DFT results

PBE predicts that RuCoNiPdSi$_8$ in R3m, no. 160 has a density of 5.299 g/cm³, a mean distance to the nearest neighbour of 2.370 Å, a lattice constant a of 3.887 Å, a lattice constant c of 39.49 Å, a mean distance from Ni to its 8 nearest neighbours of 2.374 Å and a mean distance from Pd to its 8 nearest neighbours of 2.502 Å.
PBE+D3(BJ) gives TaNbV2Se10 in Cm a density of 5.068 g/cm³, a mean distance to the nearest neighbour of 2.314 Å, a lattice constant a of 12.77 Å, a lattice constant b of 7.496 Å, a lattice constant c of 8.452 Å and a β of the conventional cell of 109.3 °.
PBE predicts that Cd10SeSTe8 in Cm, monoclinic has a density of 5.431 g/cm³, a mean distance to the nearest neighbour of 2.784 Å, a lattice constant a of 37.65 Å, a lattice constant b of 4.609 Å, a lattice constant c of 7.970 Å and a β of the conventional cell of 94.12 °.
PBE gives BaCo2AsPO8 in R3 a density of 4.782 g/cm³, a mean distance to the nearest neighbour of 1.803 Å, a lattice constant a of 4.903 Å, a lattice constant c of 24.48 Å, a mean distance from As to its 4 nearest neighbours of 1.732 Å and a mean distance from P to its 4 nearest neighbours of 1.561 Å.
PBE gives Pd$_2$TeS$_3$ in P2$_1$, no. 4 a density of 6.351 g/cm³, a mean distance to the nearest neighbour of 2.447 Å, a lattice constant a of 6.117 Å, a lattice constant b of 6.036 Å, a lattice constant c of 6.225 Å and a β of the conventional cell of 96.56 °.
PBE gives yttrium tantalate (YTaO$_4$) in P2$_1$, no. 4 a density of 7.601 g/cm³, a mean distance to the nearest neighbour of 2.042 Å, a lattice constant a of 5.199 Å, a lattice constant b of 5.219 Å, a lattice constant c of 5.427 Å and a β of the conventional cell of 97.88 °. Experimentally, YTaO4 (phase not stated) has a density of 7.5 g/cm³ (Nb-activated phosphor).
PBEsol gives Al$_4$InAs$_3$Sb$_2$ in Cm, no. 8 a density of 4.365 g/cm³, a mean distance to the nearest neighbour of 2.515 Å, a lattice constant a of 13.94 Å, a lattice constant b of 4.215 Å, a lattice constant c of 10.29 Å and a β of the conventional cell of 119.6 °.
PBE gives Mg2Cd4ZnHgTe8 in Imm2 a density of 5.299 g/cm³, a mean distance to the nearest neighbour of 2.792 Å, a lattice constant a of 9.249 Å, a lattice constant b of 9.255 Å, a lattice constant c of 13.07 Å and a mean distance from Zn to its 4 nearest neighbours of 2.719 Å.
r²SCAN predicts that Li$_6$VBr$_4$Cl$_4$ in I4/mmm, no. 139 has a density of 3.093 g/cm³, a mean distance to the nearest neighbour of 2.566 Å, a lattice constant a of 7.585 Å, a lattice constant c of 10.34 Å, a mean distance from Cl to its 5 nearest neighbours of 2.611 Å and a mean distance from Br to its 5 nearest neighbours of 2.659 Å.
PBEsol gives Mg$_2$Zn$_2$TeSe$_3$ in R3m, no. 160 a density of 4.388 g/cm³, a mean distance to the nearest neighbour of 2.518 Å, a lattice constant a of 4.157 Å, a lattice constant c of 41.27 Å, a mean distance from Se to its 4 nearest neighbours of 2.525 Å and a mean distance from Te to its 4 nearest neighbours of 2.670 Å.
PBEsol gives Zn$_4$HfSnO$_8$ in F$\bar{4}$3m, no. 216 a density of 7.050 g/cm³, a mean distance to the nearest neighbour of 2.010 Å, a lattice constant a of 8.649 Å, a mean distance from Sn to its 4 nearest neighbours of 1.985 Å and a mean distance from Hf to its 4 nearest neighbours of 1.958 Å.
PBE predicts that V$_{12}$SnGeSi$_2$ in Fm$\bar{3}$, no. 202 has a density of 6.518 g/cm³, a mean distance to the nearest neighbour of 2.392 Å, a lattice constant a of 9.565 Å, a mean distance from Ge to its 12 nearest neighbours of 2.636 Å and a mean distance from Sn to its 12 nearest neighbours of 2.755 Å.
PBE gives L1₀-ordered AgAu a density of 14.22 g/cm³, a mean distance from Ag to its 12 nearest neighbours of 2.931 Å and a mean distance from Au to its 12 nearest neighbours of 2.931 Å.
PBE+D3(BJ) predicts that SbI$_3$ClF$_7$ in P1, no. 1 (remark: doubtful) has a density of 3.809 g/cm³, a lattice constant b of 6.347 Å and a lattice constant c of 7.466 Å.
r²SCAN predicts that AlGa$_7$As$_4$Sb$_4$ in Pm, no. 6 has a density of 5.236 g/cm³, a mean distance to the nearest neighbour of 2.520 Å, a lattice constant a of 7.234 Å, a lattice constant b of 4.180 Å, a lattice constant c of 13.87 Å and a β of the conventional cell of 100.0 °.
PBE predicts that Ba7SrZn4S12 in Pm has a density of 4.340 g/cm³, a mean distance to the nearest neighbour of 2.635 Å, a lattice constant a of 8.860 Å, a lattice constant b of 4.257 Å, a lattice constant c of 17.20 Å and a β of the conventional cell of 90.18 °.
r²SCAN gives H$_2$Zn$_4$AsPO$_{10}$ in P1, no. 1 a density of 4.364 g/cm³, a mean distance to the nearest neighbour of 1.554 Å, a lattice constant a of 5.579 Å, a lattice constant b of 5.760 Å, a lattice constant c of 6.618 Å and a mean distance from P to its 4 nearest neighbours of 1.544 Å.
PBEsol predicts that Al$_3$GaTe$_4$ in I$\bar{4}$2m, no. 121 has a density of 5.288 g/cm³, a mean distance to the nearest neighbour of 2.802 Å, a lattice constant a of 7.967 Å, a lattice constant c of 6.542 Å and a mean distance from Al to its 4 nearest neighbours of 3.083 Å.
PBE predicts that HfTiMo$_2$O$_8$ in P2, no. 3 has a density of 5.837 g/cm³, a mean distance to the nearest neighbour of 2.001 Å, a lattice constant a of 5.582 Å, a lattice constant b of 5.587 Å, a lattice constant c of 5.702 Å and a β of the conventional cell of 119.1 °.
PBE predicts that D03 TaW$_3$ has a density of 18.37 g/cm³, a mean distance to the nearest neighbour of 2.781 Å, a lattice constant a of 6.422 Å, a mean distance from Ta to its 8 nearest neighbours of 2.781 Å and a mean distance from W to its 8 nearest neighbours of 2.781 Å.
PBEsol gives HfZrTi$_2$O$_8$ in C222, no. 21 a density of 5.389 g/cm³, a mean distance to the nearest neighbour of 1.979 Å, a lattice constant a of 5.491 Å, a lattice constant b of 10.08 Å, a lattice constant c of 5.492 Å and a mean distance from Zr to its 6 nearest neighbours of 2.071 Å.
LDA predicts that Sn$_3$CSi$_{12}$ in I$\bar{4}$m2, no. 119 has a density of 3.578 g/cm³, a mean distance to the nearest neighbour of 2.258 Å, a lattice constant a of 7.719 Å, a lattice constant c of 10.99 Å, a mean distance from Sn to its 4 nearest neighbours of 2.505 Å and a mean distance from C to its 4 nearest neighbours of 2.061 Å.
PBE gives Si$_5$C$_3$SnGe in Cm, no. 8 a density of 4.173 g/cm³, a mean distance to the nearest neighbour of 2.025 Å, a lattice constant a of 11.18 Å, a lattice constant b of 3.250 Å, a lattice constant c of 8.996 Å and a β of the conventional cell of 116.4 °.
PBE+D3(BJ) gives Si$_2$Se$_3$S in P1, no. 1 a density of 3.412 g/cm³, a mean distance to the nearest neighbour of 2.222 Å, a lattice constant a of 5.708 Å, a lattice constant b of 5.752 Å, a lattice constant c of 6.283 Å and a mean distance from Se to its 2 nearest neighbours of 2.291 Å.